Simulation summary

MgV2O6 [C2/c], (001) surface, 10.8 Å film; r²SCAN; γ_surf 0.91 J/m^2